DFT results

| compound | system | functional | remark | Si 2p chemical shift relative to the same atom in the absence of the defect [eV] |
|---|---|---|---|---|
| Si(001) with an overlayer of SiO$_2$ (model 2) | Si atom (bonded to 3 O at 1.61 to 1.65 Å and 1 Si at 2.49 Å; 1.2 Å from the defect's centre; 5.6 Å into the amorphous SiO2 from the other interface) at an O vacancy (charge 0; 5.2 Å into the amorphous SiO2 from the interface) in a stack | HSE06 ΔSCF | atoms' shifts narrowly missed their lab check; one small model of the interface; the frozen core made Si's shifts 12% too large in test molecules | -0.61 |